Computed values

At the r²SCAN+D4 level, monoclinic SbAs7S6 in Pm, No. 6 shows a magnetic moment of 0.00 μB per atom.
At the r²SCAN+U level, hexagonal KNiMnSbO6 in P6_322, No. 182 (remark: the magnetic order is undecided) shows a largest atomic moment of 2.72 μB, a magnetisation of 0.00 T and a lead of parallel spins over the best other order of -16 meV per magnetic atom.
According to r²SCAN, tetragonal Ba4GeSe2 in I-42d, No. 122 has a density of 5.13 g/cm³, an energy above competing phases of 51 meV/atom and a cohesive energy of 4.03 eV/atom.
According to r²SCAN+rVV10, trigonal Sc9Sn2N8 in P-3m1, No. 164 has a magnetic moment of 0.00 μB per atom.
According to revTPSS, Cs2SrF4 in I4/mmm has a formation energy of -3.16 eV per atom.
At the r²SCAN+rVV10 level, hydrogen in an interstitial position in chalcopyrite MgSnAs2 in I-42d, No. 122 shows a volume that one added H atom takes up of 12.3 Å³ and a change of the cell's net moment with one H atom added of 0.00 μB.
According to r²SCAN, hexagonal Pt3Ag3Ga in P-6m2, No. 187 has a formation energy of -0.24 eV per atom.
At the r²SCAN level, orthorhombic W6AlGe in Pmma, No. 51 shows a shear modulus of 150 GPa and a Young's modulus of 378 GPa.
At the r²SCAN level, the triclinic La6TeI10 (010) surface in P-1, No. 2 (remark: on (010), next to La) shows a barrier to splitting gaseous H2 in r2SCAN of 1.03 eV, a barrier to splitting adsorbed H2 in r2SCAN of 1.19 eV and a transition-state energy for splitting H2 in r2SCAN of 1.03 eV.
At the r²SCAN+rVV10 level, the (010) surface of BaCuInS3 in Cm shows a surface energy of 0.63 J/m².
At the r²SCAN level, BiPdTe in P213 shows a formation energy of -0.35 eV per atom.
At the r²SCAN+rVV10 level, rhombohedral LiScTe2 in R-3m, No. 166 shows a density of 4.95 g/cm³, an energy above competing phases of 16 meV/atom and a cohesive energy of 4.09 eV/atom.
At the r²SCAN level, ZrIr in P21/m shows a bulk modulus of 188 GPa.
At the r²SCAN level, the hexagonal Hf2Mo3N6 (10-12) surface in P6_3/mcm, No. 193 shows a work function of 3.67 eV.
At the r²SCAN level, tetragonal Pb15TcO16 in I4mm, No. 107 shows a shear modulus of 13 GPa and a Young's modulus of 32 GPa.
According to r²SCAN+U+rVV10, the (01-12) surface of NiSiF6 in R-3 has a surface energy of 0.65 J/m².